Calculated properties

With r²SCAN ΔSCF on r²SCAN+rVV10 geometries, we obtain for a surface Pt atom (bonded to 9 Pt, and to O of the adsorbate; 1.2 Å below the adsorbate-free surface's top heavy atom) beside reacted acetic acid (split into C2H3O (on O and Pt) and OH (on Pt)) on Pt(111) slab with a p(2×2) array of O adatoms in threefold fcc positions (¼ monolayer) (surface concentration Γ = 0.94 nm⁻²) (remark: other products may be lower) an E_B(Pt 4f7/2) (E_F = 0, calibrated to one experimental line) of 71.17 eV, a Pt 4f7/2 chemical shift referenced to the substrate's own Pt 4f7/2 line of 0.11 eV, an initial-state term of ΔE_B(Pt 4f7/2) relative to the substrate line of 0.04 eV and a final-state contribution to the Pt 4f7/2 core-level shift relative to the substrate peak of 0.07 eV. Calculations on a Pt atom (in C8H13Pt; bonded to 3 C, and to Ge of the surface) of reacted Pt(MeCp)Me3 (split into C8H13Pt (on Ge and Si) and CH3 (on Si)) on bare Si0.5Ge0.5(100) in the p(2×2) buckled-dimer reconstruction (surface concentration Γ = 0.82 nm⁻²) with PBEsol ΔSCF on r²SCAN+rVV10 geometries (remark: its lab check passed, but had no case like this; one random arrangement of the alloy; its calibration, in a metal, may not carry over; other products may be lower; less sure, as electrons probably drifted into a level that the hole pulls down; less sure for a transition metal in a compound) yield a Pt 4f7/2 core ionization energy (relative to the vacuum level of the surface with no adsorbate, calibrated using one experimental peak) of 77.42 eV. Calculations on a Pt atom (in C3H9Pt; bonded to 3 C, and to 4 Al of the surface) of reacted Pt(MeCp)Me3 (split into C3H9Pt (on Al) and C6H7 (on Al)) on clean Al(111) surface (surface concentration Γ = 0.91 nm⁻²) with RPBE ΔSCF on r²SCAN+rVV10 geometries (remark: its lab check passed, but had no case like this; its calibration, in a metal, may not carry over; other products may be lower; less sure for a transition metal in a compound) yield an E_B(Pt 4f7/2) (E_F = 0, calibrated to one experimental line) of 72.69 eV.